Computed values

CuAl2O4 (I41/amd), Mg substituting for Cu, 1 in 4
functional: DFT-PBEsol
substitution energy: -5.07 eV

MgZn5Te6 (P3m1), Au substituting for Zn (site 2 of 5), 1 in 15
functional: TASK
remark: doubtful
calculated widest gap near the Fermi level: 2.125 eV

Al10NiMo (R-3, No. 148), Rh-on-Ni substitution, on 1 of 4 sublattice sites
functional: DFT-HSE06
density of states within about 0.4 eV of the Fermi level: 0.376 states/eV per atom

Ta2TiPt2Se10 (Cm), sheet, 2 layers
functional: r2SCAN+D3(BJ)
density of states within about 0.2 eV of the Fermi level: 0.266 states/eV per atom

PtSc3C (Imma, No. 74), neutral Sc-site vacancy (15-fold site), supercell of 30 atoms
functional: r2SCAN+D3(BJ)
density of states within about 0.4 eV of the Fermi level: 0.684 states/eV per atom

Pd5Au (C2/m), (010) surface, 8.3 Å film
functional: DFT-HSE06
remark: doubtful
density of states within about 0.2 eV of the Fermi level: 1.068 states/eV per atom

Ru2NbTi (P4/mmm, No. 123)
functional: DFT-r2SCAN
formation energy: -0.54 eV/atom

rutile VO2, Mo-on-vanadium substitution, on 1 of 8 sublattice sites
functional: DFT-r2SCAN
substitution energy: 1.36 eV

Al6Ru (Cmcm, No. 63), In-on-Al substitution (site 3 of 3), on 1 of 24 sublattice sites
functional: PET-OMAD-S (machine-learned potential)
substitution energy: 0.71 eV

CsVSe2 (C2/c), (001) surface, 5.3 Å film
functional: DFT-HSE06
ionization potential: 5.13 eV

V5S8 (C2/m, No. 12), Nb-on-vanadium substitution (site 3 of 3), on 1 of 10 sublattice sites
functional: DFT-PBEsol
substitution energy: -0.24 eV

Rb2NaCuF6 (Fm-3m)
functional: DD-RSH-CAM
largest spin moment on one atom: 1.509 μB